| Formula | Case | Theory | Ge–O(carboxyl) bond length [angstrom] | Shortest bond distance r(Ge–OH) [angstrom] | d_max(Ge–OH) [angstrom] |
|---|---|---|---|---|---|
| aqueous [Ge(C2O4)(OH)4]²⁻ ion | octahedral, singlet, ligand bound by 2 carboxyl O; ligand, in any protonation state: oxalate | B3LYP-D4/C-PCM with no outer waters | 2.045 | 1.861 | 1.873 |
| aqueous [Ge(C2H3O2)(OH)4]⁻ ion | trigonal bipyramidal, singlet, ligand bound by 1 carboxyl O; ligand, in any protonation state: acetate | B3LYP-D4/C-PCM with no outer waters | 2.149 | 1.787 | 1.834 |